Crystal, Case, Method, q_Hirshfeld(Ir) in the first reactant [e], r(Cl-H) for the reacting bond of reactant 2 [Å], Cl–H Mayer bond order in the second reactant (reacting bond), Hirshfeld charge of the chlorine atom in the second reactant [e]
gas-phase reaction in which HCl adds oxidatively to the acetylacetonato complex Ir(acac)(CO) to produce IrH(acac)Cl(CO), acac: acetylacetonate, ωB97X-D3(BJ), 0.11, 1.28, 0.99, -0.13